First-principles data

* monoclinic Cu2CdSiS2Se2 [C2]: r2SCAN+D3(BJ)-ATM calculated maximum gap around the Fermi energy 1.123 eV, calculated gap between the highest occupied and lowest unoccupied levels 1.123 eV
* ordered InSe0.75S0.25, neutral selenium vacancy (site 3 of 6) in a sheet, supercell size: 32 atoms: HSE06 hybrid DFT calculated maximum gap around the Fermi energy 1.147 eV, calculated gap between the highest occupied and lowest unoccupied levels 1.147 eV
* monoclinic LaCu2F6 [C2/m], (010)-oriented surface, 8.1-Å-thick slab: r2SCAN meta-GGA valence band maximum below the vacuum level 4.89 eV
* In4AlAsSb4 [Imm2], P substituting for Sb (site 2 of 4), 1 in 12: DFT (PBEsol) ΔE_sub -0.20 eV
* monoclinic InGa2AlAs4 [C2/m], neutral indium vacancy, supercell size: 32 atoms: v2-sregTM DOS within ~0.4 eV of EF 0.408 states/eV per atom
* Cu2Sb-type MnAlGe [P4/nmm], Ti substituting for Mn, 1 in 8: TM DOS within ~0.4 eV of EF 0.342 states/eV per atom, spin polarization near the Fermi level 21.61 %, cell spin magnetic moment 15.37 Bohr magnetons, maximum site-projected spin moment 2.355 Bohr magnetons
* orthorhombic NbMoS2Se2 [Imm2], iodine substitutional on sulfur (next to 3 Nb), 25% I doping: r2SCAN+rVV10 DOS within ~0.4 eV of EF 0.278 states/eV per atom
* rhombohedral CaHfN2 [R-3m], (11-20)-oriented surface, 11.4-Å-thick slab: WC electron affinity 2.04 eV
* monoclinic Sn5Ge7 [P2], neutral tin vacancy (site 2 of 4), supercell size: 24 atoms: r2SCAN meta-GGA average nearest-neighbor outward relaxation at the defect site -0.312 Å, maximum host-atom displacement 0.493 Å
* rhombohedral LiNaPb2Br6 [R3]: PET-OMat-S+D3(BJ) (machine-learned potential) mean atomic volume 30.6 A^3/atom
* CoIn4 [Pm-3m]: DFT (PBEsol) ν_VRH 0.344
* tetragonal Ti6O2N [P42/mnm]: r2SCAN meta-GGA mean atomic volume 12.2 A^3/atom